DFT results

Li$_2$CdGeS$_3$Se (space group Cm)
functional: HSEsol
electron effective mass m*: 0.24 mₑ